Computed values

compound & system & method & remark & binding energy offset of the hafnium 4f7/2 photoemission peak from the substrate's own peak [eV] \\
\hline
pristine (001) facet of m-HfO$_{2}$ & surface Hf atom (bonded to 4 O and 2 H, and to Si of the adsorbate; 0.8 Å below the adsorbate-free surface's top heavy atom) beside intact adsorbed Si2H6, coverage 0.95 per nm² & HSE06 ΔSCF on r2SCAN+rVV10 geometries & its lab check passed, but had no case like this; the surface is metastable, as it has a lower form; at best metastable, as a reacted form is lower; a bond of the surface opens; less sure for a transition metal in a compound & -0.19 \\